Computed values

| crystal | system | theory | remark | unrelaxed binding energy of SiF (cost of removal as a neutral unit, all atoms fixed) [eV] |
|---|---|---|---|---|
| Si(100)-(2×1), with one F on each dimer atom | recoil ejection of SiF from the surface, kick along the outward normal to the group SiF as a whole, which has 3 Si-Si bonds to the surface and whose Si lies 1.51 Å below the highest atom, 1.18 nm² cell at 0 K | r²SCAN+rVV10 on r²SCAN geometries | the same calculation in r2SCAN missed its lab check on differences between elements' cohesive energies | 6.41 |